First-principles data

## Te in place of Si at the interface of NiSi(101) on Si(111), 1.95×10¹⁴ per cm²
HSE06 results
remark: an idealized interface; the same calculation in r2SCAN failed its lab check
energy difference ΔE for Si-site substitution in bulk-like Si, measured from the main interface site: 2.49 eV
E(Si site, 3rd atomic layer of Si) − E(main interface site): 1.56 eV
energy with respect to the main interfacial site when replacing silicon in the first atomic layer of NiSi: 0.00 eV
energy for Si-site substitution in the NiSi interior with respect to the main interfacial site: 2.15 eV

## Bi substituting for Si at the type-B NiSi<sub>2</sub>(111)/Si(111) interface, impurity sheet density 1.95×10¹⁴ cm⁻²
HSE06 results
remark: a nearly equal site gives another shift; an idealized interface; the same calculation in r2SCAN failed its lab check
energy difference ΔE for Si-site substitution in bulk-like Si, measured from the main interface site: 0.73 eV
E(Si site, 3rd atomic layer of Si) − E(main interface site): 0.38 eV
site energy w.r.t. the main interface site (substitutional, 1st Si atomic layer): 0.15 eV
energy with respect to the main interfacial site when replacing silicon in the first atomic layer of NiSi<sub>2</sub>: 0.00 eV
energy for Si-site substitution in the NiSi<sub>2</sub> interior with respect to the main interfacial site: 1.74 eV

## tellurium occupying the arsenic site at the boundary between the AlAs layer and the underlying GaAs(001), impurity sheet density 1.56×10¹⁴ cm⁻²
HSE06 results
energy for As-site substitution in the GaAs interior with respect to the main interfacial site: -0.02 eV
energy relative to the main interface site (As site, third atomic layer of GaAs): 0.00 eV
energy with respect to the main interfacial site when replacing arsenic in the first atomic layer of GaAs: 0.01 eV
energy for As-site substitution in the AlAs interior with respect to the main interfacial site: -0.03 eV

## Se_Ge at the GaAs/Ge(110) heterointerface, impurity sheet density 1.46×10¹⁴ cm⁻²
HSE06 results
energy difference ΔE for Ge-site substitution in bulk-like Ge, measured from the main interface site: 0.43 eV
site energy w.r.t. the main interface site (substitutional, 1st Ge atomic layer): 0.00 eV